Q: What does rev-vdW-DF2 give for a substitutional Zr atom in the top layer of Ru(10-10)?
A: The signed vertical distance of Zr above the clean slab's top atoms is 0.36 Å, the off-site displacement of Zr is 0.36 Å, the nearest-neighbor Zr–Ru distance is 2.74 Å, the Bader charge on Zr is 1.31 e and the Δr_max (host atoms) is 0.09 Å.